First-principles data

compound & system & functional & remark & result \\
\hline
Si dangling bond back-bonded to two Si and one O near the HfO2/Si(001) interface & 0.6 Å into the Si from interface 2, the lower (001) face of Si against HfO2, total charge 0, reaction: Si• + H2O → Si-OH + H & HISS & one path at one site in one model; the released atom ends up bonded, not free; an end point may not be fully relaxed; more than one step, with one saddle converged; not checked against measurements & ETS relative to neutral DB + H2O(g) 0.81 eV \\
near-interface Si dangling bond with two C and one N back-bonds at nitrided SiO2 on 4H-SiC(11-20) & 0.6 Å into the 4H-SiC from interface 1, total charge 0, reaction: Si• + H2O → Si-OH + H & DFT-HSE06 & one path at one site in one model; the bonds that change differ from those named; not checked against measurements & ETS relative to neutral DB + H2O(g) 0.93 eV; EFS − E(DB⁰) − E(H2O, gas) 0.03 eV \\